DFT results

amorphous Al2O3 with 7.2 OH per nm², reaction [C2H5O]* + Hf(NMe2)4 → NMe2* + [C2H5O]Hf(NMe2)3 (Hf(NMe2)4 = tetrakis(dimethylamido)hafnium) at a full inhibitor layer of ethanol (bound by EtOH + OH* → C2H5O* + H2O; 5.4 per nm²), less one molecule per cell,, 1.11 nm² cell by rev-vdW-DF2//r2SCAN+rVV10 (remark: not checked against measurements; one patch of a glass that a learned potential made; the separated products may be too high; the slab has a lower form) => E(separated products) − E(separated reactants) -0.09 eV
amorphous HfO$_{2}$ with 6.7 OH/nm², reaction BuCCH → C6H9* + H* (by C-H scission; BuCCH = 1-hexyne), 1.19 nm² supercell by ωB97M-V//r2SCAN+rVV10 (remark: not checked against measurements; one patch of a glass that a learned potential made) => ΔE$_{r}$ for forming the adsorbed products from the non-interacting reactants -0.43 eV